Computed values

formula  symmetry  method  result
NbZn  P4/mmm  r2SCAN  density of states at the Fermi energy 0.43 per eV per atom
Hf<sub>3</sub>CoAl<sub>3</sub>Ge<sub>2</sub>  P-62m  r2SCAN  per-atom electron population of the occupied Ge(4s) states 1.2; Ge 4s-band center vs. E<sub>F</sub> (occupied states) -9.98 eV; per-atom electron population of the occupied Ge(4p) states 3.1; Ge 4p-band center vs. E<sub>F</sub> (occupied states) -4.02 eV
Ni2PtB  Cmcm  r2SCAN  d<sub>NN</sub>(Ni–B) 2.02 Å; d<sub>NN</sub>(Pt–B) 2.21 Å
Zr<sub>2</sub>FeCo<sub>2</sub>  Immm  r2SCAN  compression modulus 144 GPa
Ti<sub>8</sub>In  I4/mmm  r2SCAN  Drude plasma energy ħΩ_p 2.16 eV; v<sub>F</sub>,rms 1.83 ×10⁵ m/s; ρ·λ 21.0 ×10⁻¹⁶ Ω m²; lowest plasma frequency ω<sub>p</sub> 2.03 eV; maximum plasma frequency 2.41 eV; product of bulk resistivity and mean free path (ρ<sub>0λ</sub>) along the optimal axis 16.8 ×10⁻¹⁶ Ω m²
CaMg14CrO16  Pmmm  r2SCAN+U shifted to the HSE06 gap  real part of the refractive index for E ∥ a at 589 nm 1.82; n (E ∥ b, λ = 589 nm) 1.74; n<sub>c</sub>(589 nm) 1.74
Ag<sub>2</sub>Mo<sub>3</sub>Te<sub>3</sub>O<sub>16</sub>  C2  r2SCAN  average Bader charge of Ag 0.79 e; average Bader charge of Mo 2.79 e; average Bader charge of Te 2.47 e; average Bader charge of O -1.09 e
AcCr(PO4)2  P-3  r2SCAN+U  effective mass of electrons 12.00 m_e
C<sub>14</sub>H<sub>10</sub>O<sub>6</sub>U  C2/m  r2SCAN+rVV10  effective electron mass in the c direction 14 m_e
BaCrPdAs<sub>2</sub>  I-4m2  r2SCAN  Bader volume averaged over Ba sites 26.9 Å³; Bader volume averaged over Cr sites 13.0 Å³; Bader volume averaged over Pd sites 20.2 Å³; Bader volume averaged over As sites 26.2 Å³
CaMgPuN<sub>3</sub>  P2<sub>1</sub>/m  r2SCAN  density of states at the Fermi energy 0.17 per eV per atom
CaGe(BO<sub>3</sub>)<sub>2</sub>  C2/c  r2SCAN shifted to the HSE06 gap  refractive index in the long-wavelength limit 1.72; clamped-ion dielectric permittivity ε(∞) 2.97; n(589 nm) 1.74; double refraction at long wavelengths 0.081; birefringence at 589 nm 0.084; Abbe number V<sub>d</sub> 66
Sc2WO6  P42/mnm  r2SCAN  average Bader charge of Sc 2.15 e; average Bader charge of W 3.20 e; average Bader charge of O -1.25 e
Ba<sub>4</sub>LaSn<sub>3</sub>O<sub>12</sub>  Im-3m  r2SCAN  interband contribution to ε<sub>2</sub> at 3 eV 0.04; interband contribution to ε<sub>2</sub> at 5 eV 1.0
Rb<sub>4</sub>LaNp<sub>3</sub>O<sub>12</sub>  Im-3m  r2SCAN  net magnetic moment μ 0.0 μ_B/atom
Cr<sub>4</sub>InGaN<sub>2</sub>  P-6m2  r2SCAN  Bader volume averaged over Cr sites 10.4 Å³; Bader volume averaged over In sites 20.3 Å³; Bader volume averaged over Ga sites 17.7 Å³; Bader volume averaged over N sites 10.2 Å³